Computed values

TASK run on interstitial H near the interface of monoclinic ZrO2(001) on amorphous SiO2, 1.5 Å into the amorphous SiO2 from interface 1, bonded to 1 O at charge +1, bonded to 1 Si at charge -1 (remark: one site in one model; a metastable level in HSE06; includes a wider rearrangement of the stack; the H stays a proton, with its electrons on the stack's own atoms; the same calculation in HSE06 missed its lab check) finished: transition level above valence band of monoclinic ZrO2 (0/-1) = 2.26 eV